We ran a photodiode's simulation (drift-diffusion, with HSE06's gap and AMSET on r2SCAN's bands) on Zn3BeS4 (#160) and found that its bandwidth-efficiency product is 0.00 GHz and its quantum efficiency η at λ = 355 nm is 0.00 %. We ran a photodiode's simulation (drift-diffusion, with HSE06's gap and AMSET on r2SCAN's bands) on delafossite CuScO2 (R-3m) and found that its bandwidth-efficiency product is 0.00 GHz and its quantum efficiency η at λ = 355 nm is 0.00 %. We ran a photodiode's simulation (drift-diffusion, with HSE06's gap and AMSET on r2SCAN's bands) on Ba2Mg(BO3)2 (#166) and found that its bandwidth-efficiency product is 0.00 GHz and its quantum efficiency η at λ = 213 nm is 0.00 %. We ran a photodiode's simulation (drift-diffusion, with HSE06's gap and AMSET on r2SCAN's bands) on HfSi2O6 (#15) and found that its bandwidth-efficiency product is 0.00 GHz and its quantum efficiency η at λ = 248 nm is 0.00 %.